Calculated properties

Sn2SSe2Te (P3m1), at 2 GPa by r2SCAN+D3(BJ)-ATM+SOC → D(E) averaged from about 0.2 eV below to about 0.2 eV above E_F 0.443 states/eV per atom
diamond-cubic Ge (Fd-3m) by BLYP → D(E) averaged from about 0.2 eV below to about 0.2 eV above E_F 0.050 states/eV per atom, Hill-averaged shear modulus G_H 41.18 GPa, Hill Young's modulus E_H 97.78 GPa, c44 50.80 GPa, transverse acoustic velocity v_T in polycrystalline form 2.962 km s⁻¹, Debye characteristic temperature from elastic data 329.5 K; vs experiment: shear modulus = 54.8 GPa, Young's modulus = 133 GPa (polycrystal, 298 K), C44 = 68.3 GPa (diamond, 298 K, ultrasound), transverse speed of sound = 3.2 km/s (cubic), Debye temperature = 360 K (approximate value)